Computed values

| formula | symmetry | method | V/N [Å3/atom] |
|---|---|---|---|
| LiCuO2 | P3m1 | r²SCAN | 9.3 |